initially bare Ge(100), with buckled dimers (p(2×2)), then modified (added O: 0.8 per nm²), recoil ejection of GeO from the surface, kick along the outward normal to the group GeO as a whole with ligands that it shared with its neighbours, which has 2 Ge-Ge and 1 O-Ge bonds to the surface and whose Ge lies 0.07 Å below the highest atom, 1.28 nm² cell at 0 K, one trajectory after a recoil of 5.461 eV; r²SCAN molecular dynamics; greatest force pulling the GeO back: 4.20 eV/Å; rise of the GeO at the greatest force: 0.840 Å; angle of its flight from the normal (as the GeO comes clear): 61 degrees; kinetic energy of its lateral motion (as the GeO comes clear): 1.09 eV; kinetic energy of its rotation and vibration (as the GeO comes clear): 0.02 eV; kinetic energy of the slab (as the GeO comes clear): 0.34 eV